Calculated properties

Task: estimate the r2SCAN ΔSCF on r2SCAN+rVV10 geometries result for a surface Zr atom (bonded to 6 O, and to N of the adsorbate; 1.3 Å below the adsorbate-free surface's top heavy atom) beside the adsorbed product of the step O-H* + O-Zr(NMe2)3* → (O)2Zr(NMe2)2* + HNMe2 (earlier: Zr(NMe2)4 binds at O-H and loses NMe2 as HNMe2) on hydroxylated monoclinic ZrO2(-111) surface (4.5 bridging OH/nm²) (coverage 0.75 per nm²) (remark: its lab check passed, but had no case like this; its calibration, in a metal, may not carry over; the product may have lower forms; less sure for a transition metal in a compound).
Answer: Zr 3d5/2 binding energy (referenced to the vacuum level of the adsorbate-free surface, calibrated to one measured line) 185.98 eV